AcOBr (actinium oxybromide) (P4/nmm, #129), positive charge carriers (holes)
functional: r2SCAN+SOC
300 K Seebeck coefficient when doped to 1e+18 carriers per cubic centimeter: 501 μV/K
300 K Seebeck coefficient when doped to 1e+19 carriers per cubic centimeter: 309 μV/K
300 K Seebeck coefficient when doped to 1e+20 carriers per cubic centimeter: 158 μV/K
300 K Seebeck coefficient when doped to 1e+21 carriers per cubic centimeter: 94 μV/K

BaCu₂SiS₄ (I222, #23)
functional: r2SCAN+SOC
intrinsic carrier density at 900 K: 9e+15 per cm³